{"compound": "RuTa15", "space_group": "Pm-3m, #221", "method": "PET-OMAD-S (machine-learned potential)", "enthalpy of formation [eV per atom]": -0.07}
{"compound": "GeTiW", "space_group": "P4/nmm, #129", "method": "RPA@r²SCAN", "enthalpy of formation [eV per atom]": -0.29}
{"compound": "Ga2In2SbTe3", "space_group": "Imm2, #44", "method": "r2SCAN", "remark": "doubtful: it includes the strain energy of another functional's geometry", "enthalpy of formation [eV per atom]": -0.23}
{"compound": "Fe2Rh5Pt", "space_group": "I4/mmm", "method": "r2SCAN", "remark": "doubtful: it includes the strain energy of another functional's geometry", "enthalpy of formation [eV per atom]": -0.13}
{"compound": "AgAuCu4Y6", "space_group": "I4/mmm, #139", "method": "MACE-MPA-0 (machine-learned potential)", "enthalpy of formation [eV per atom]": -0.36}
{"compound": "Hg2STe3Zn2", "space_group": "Pmmm, #47", "method": "PBEsol", "enthalpy of formation [eV per atom]": -0.10}
{"compound": "V2CoIn", "space_group": "Immm", "method": "r2SCAN", "enthalpy of formation [eV per atom]": 0.10}
{"compound": "HgMn5", "space_group": "Cmmm, #65", "method": "MACE-MPA-0 (machine-learned potential)", "enthalpy of formation [eV per atom]": 0.26}
{"compound": "Co3Zn", "space_group": "R-3m, #166", "method": "PBEsol", "enthalpy of formation [eV per atom]": 0.03}
{"compound": "Ge4HfRu4Zr2", "space_group": "Immm, #71", "method": "PET-OMat-S (machine-learned potential)", "enthalpy of formation [eV per atom]": -0.55}
{"compound": "Ag2BInS4", "space_group": "I-4, #82", "method": "r2SCAN", "enthalpy of formation [eV per atom]": -0.46}
{"compound": "TlZr5", "space_group": "Amm2, #38", "method": "r²SCAN-L", "remark": "doubtful: it includes the strain energy of another functional's geometry", "enthalpy of formation [eV per atom]": 0.01}
{"compound": "Ag4In3Y2", "space_group": "P-3m1, #164", "method": "r²SCAN+rVV10", "remark": "doubtful: it includes the strain energy of another functional's geometry", "enthalpy of formation [eV per atom]": -0.34}
{"compound": "BiIn4S3", "space_group": "I4/mmm, #139", "method": "r2SCAN", "enthalpy of formation [eV per atom]": -0.41}
{"compound": "Rh5TlAl4", "space_group": "P4/mmm", "method": "PET-OMat-S (machine-learned potential)", "enthalpy of formation [eV per atom]": -0.84}
{"compound": "Ag3Mo5", "space_group": "C2/m, #12", "method": "r2SCAN", "enthalpy of formation [eV per atom]": 0.55}